A substitutional vanadium impurity at the molybdenum site in 2H-MoSe2 (space group P6_3/mmc) was studied in DD-RSH-CAM, where its distance from the V atom to its nearest neighbour, Se (charge 0) equals 2.46 Å, its displacement of the V atom from the lattice site (charge 0) equals 0.01 Å, its distance from the V atom to its nearest neighbour, Se (charge -1) equals 2.47 Å and its displacement of the V atom from the lattice site (charge -1) equals 0.01 Å.